Calculated properties

ThSrI6 in R-3, #148
functional: r²SCAN
lowest optical-branch frequency at the BZ center (negative for an imaginary mode): 29.78 cm-1